Calculated properties

According to DFT-PBEsol, Zn6SSe5 [P3m1, no. 156] has a direction-averaged hole mass m_h (harmonic mean) of 0.263 mₑ.

According to DFT-PBEsol, HfTiGe2O8 [Pm, no. 6] (+2.4% uniaxial strain along [010], other dimensions held) (remark: doubtful) has a direction-averaged hole mass m_h (harmonic mean) of 3.323 mₑ.

At the mBJ level, Na2SnWO6 [R-3, no. 148] shows a direction-averaged hole mass m_h (harmonic mean) of 3.175 mₑ.

At the DFT-PBE level, Al5P4Sb [Imm2, no. 44] shows a direction-averaged hole mass m_h (harmonic mean) of 0.347 mₑ.

According to GFN1-xTB (tight binding), B4N3P [Cm, no. 8] (-1.5% biaxial strain in the (001) plane) has a direction-averaged hole mass m_h (harmonic mean) of 0.536 mₑ, a strain-induced change in total energy of 7.094 meV per atom and a half-trace of the in-plane stress tensor (compression negative) of -10.40 GPa.

According to optB88-vdW, P2Se5 [Fdd2, no. 43] (-2.4% biaxial strain in the (100) plane) has a direction-averaged hole mass m_h (harmonic mean) of 1.181 mₑ, a strain-induced change in total energy of 2.819 meV per atom and a half-trace of the in-plane stress tensor (compression negative) of -0.705 GPa.

According to rev-vdW-DF2, KLiTa2O6 [R3, no. 146] (-1.2% biaxial strain in the (0001) plane) (remark: doubtful) has a direction-averaged hole mass m_h (harmonic mean) of 1.825 mₑ.

According to PBE+D3, α-Ge3N4 (remark: doubtful) has a direction-averaged hole mass m_h (harmonic mean) of 1.367 mₑ.

At the mBJ level, KBiHf2O6 [Amm2, no. 38] (at 8 GPa) shows a direction-averaged hole mass m_h (harmonic mean) of 1.931 mₑ.

According to DFT-PBEsol, LiNbO3-type LiTaO3 (+2% uniaxial strain along [11-20]) (remark: doubtful) has a direction-averaged hole mass m_h (harmonic mean) of 2.181 mₑ.

At the revPBE level, SnSiO4 [Pmma] (remark: doubtful) shows a direction-averaged hole mass m_h (harmonic mean) of 1.604 mₑ.

At the SCAN level, In3GaO6 [R3, no. 146] (-2.4% biaxial strain in the (0001) plane, other dimensions held) (remark: doubtful) shows a direction-averaged hole mass m_h (harmonic mean) of 2.027 mₑ.

At the DFT-PBE level, a sheet of SnBiSbTe4 (+2% uniaxial strain in its plane, at right angles to a shortest lattice vector) shows a direction-averaged hole mass m_h (harmonic mean) of 0.382 mₑ, a strain-induced change in total energy of 2.070 meV per atom and a 2D uniaxial stress σ (positive in tension) of 1.377 N/m.

At the DFT-PBEsol level, TiSnO4 [Pnc2] (-1.6% uniaxial strain along [010]) shows a direction-averaged hole mass m_h (harmonic mean) of 1.635 mₑ, a strain-induced change in total energy of 1.346 meV per atom and a uniaxial stress σ (positive in tension) of -2.320 GPa.

At the DFT-PBE level, CdZnS2 [P-4m2, no. 115] shows a direction-averaged hole mass m_h (harmonic mean) of 0.326 mₑ.

According to PBEsol+D3(BJ), Ga4TeSe3 [P3m1, no. 156] has a direction-averaged hole mass m_h (harmonic mean) of 0.133 mₑ.

At the DFT-PBEsol level, MgZnSe2 [Cm] (-0.8% biaxial strain in the (100) plane) shows a direction-averaged hole mass m_h (harmonic mean) of 0.389 mₑ, a strain-induced change in total energy of 0.876 meV per atom and a half-trace of the in-plane stress tensor (compression negative) of -0.672 GPa.

At the LAK level, SiGeP2O [P2_1, no. 4] (+1% biaxial strain in the (010) plane) shows a direction-averaged hole mass m_h (harmonic mean) of 0.881 mₑ.

According to DFT-PBE, GaFe3O6 [R3, no. 146] (remark: doubtful) has a direction-averaged hole mass m_h (harmonic mean) of 1.649 mₑ.

At the DFT-PBEsol level, MgInAlO4 [R3m, no. 160] shows a direction-averaged hole mass m_h (harmonic mean) of 2.477 mₑ, a G_H of 66.67 GPa, an E_VRH of 175.6 GPa, an elastic stiffness coefficient c11 of 245.5 GPa and an elastic stiffness coefficient c12 of 125.3 GPa.

At the DFT-PBE level, Pb2SbNbO6 [Amm2, no. 38] shows a direction-averaged hole mass m_h (harmonic mean) of 0.881 mₑ.

According to DFT-PBEsol, Lu2GaAlO6 [R3, no. 146] (remark: doubtful) has a direction-averaged hole mass m_h (harmonic mean) of 1.916 mₑ.

According to DFT-PBE, PbCaTi2O6 [I-42m, no. 121] (remark: doubtful) has a direction-averaged hole mass m_h (harmonic mean) of 1.330 mₑ.

At the DFT-PBEsol level, CaCd2ZnO4 [P3m1] shows a direction-averaged hole mass m_h (harmonic mean) of 0.929 mₑ.